{"formula": "S-decorated O vacancy near the interface of amorphous HfO2 on amorphous SiO2", "case": "0.3 Å into the a-HfO2 from interface 1", "xc": "TASK", "remark": "one site in one model; shallow levels aren't counted; the passivant doesn't stay bonded at the defect; includes a wider rearrangement of the stack; a more oxidized form may be more stable; a charge that is stable in HSE06 wasn't tried in r2SCAN", "stable charge state at the a-HfO2 VBM [e]": 6, "stable charge q with the Fermi energy at the amorphous HfO2 conduction-band edge [e]": -2}